Calculated properties

With detailed balance with unit sticking on r2SCAN+rVV10//rev-vdW-DF2, we obtain for MoOF* on Mo(111) (remark: the same calculation in rev-vdW-DF2 missed its lab check on binding energies) a log10 of the rate constant for desorption in s⁻¹ at 200 °C of -51.9, a log10 of the rate constant for desorption in s⁻¹ at 300 °C of -39.6 and a log10 of the rate constant for desorption in s⁻¹ at 400 °C of -31.0.